Calculated properties

La$_3$Ni$_4$Si$_2$ (#12), (010) surface, 4.0 Å film
functional: PBEsol
surface energy: 1.36 J/m2